Computed values

According to DFT-r2SCAN, orthorhombic LaGe (space group Cmcm, #63) has an energy below which phonons contribute half of the electrical resistivity at 77 K of 12 meV. At the DFT-r2SCAN level, tetragonal AuSrSi3 (space group I4mm, #107) shows an energy below which phonons contribute half of the electrical resistivity at 77 K of 14 meV. According to DFT-r2SCAN, tetragonal TiSb2 (space group I4/mcm, #140) has an energy below which phonons contribute half of the electrical resistivity at 77 K of 12 meV. At the PBEsol with spin–orbit coupling level, Pd3Te2 (space group Cmcm) shows an energy below which phonons contribute half of the electrical resistivity at 77 K of 8.4 meV. At the DFT-r2SCAN level, cubic Pd2Zr4N (space group Fd-3m, #227) shows an energy below which phonons contribute half of the electrical resistivity at 77 K of 9.8 meV. At the DFT-r2SCAN level, orthorhombic Zn2RhY3 (space group Cmmm, #65) shows an energy below which phonons contribute half of the electrical resistivity at 77 K of 9.9 meV. According to DFT-r2SCAN, cubic InAg2Sc (space group Fm-3m, #225) has an energy below which phonons contribute half of the electrical resistivity at 77 K of 6.8 meV. According to DFT-r2SCAN, HP-SnPdLa has an energy below which phonons contribute half of the electrical resistivity at 77 K of 10 meV. According to PBEsol with spin–orbit coupling, A15 AuZr3 has an energy below which phonons contribute half of the electrical resistivity at 77 K of 14 meV. According to DFT-r2SCAN, rhombohedral Ti3O2 (space group R-3c, #167) has an energy below which phonons contribute half of the electrical resistivity at 77 K of 21 meV. At the DFT-r2SCAN level, tetragonal Zn2Pd5Mg (space group I4/mmm, #139) shows an energy below which phonons contribute half of the electrical resistivity at 77 K of 12 meV. At the DFT-r2SCAN level, tetragonal PtSrSi3 (space group I4mm, #107) shows an energy below which phonons contribute half of the electrical resistivity at 77 K of 15 meV. At the DFT-r2SCAN level, cubic Mo5Nb3 (space group Im-3m, #229) shows an energy below which phonons contribute half of the electrical resistivity at 77 K of 22 meV. According to DFT-r2SCAN, rhombohedral SnPtSi (space group R-3m, #166) has an energy below which phonons contribute half of the electrical resistivity at 77 K of 7.0 meV. At the DFT-r2SCAN level, La7Rh3 (space group P63mc) shows an energy below which phonons contribute half of the electrical resistivity at 77 K of 6.9 meV. At the DFT-r2SCAN level, Y5Si3 (space group P63/mcm) shows an energy below which phonons contribute half of the electrical resistivity at 77 K of 10 meV.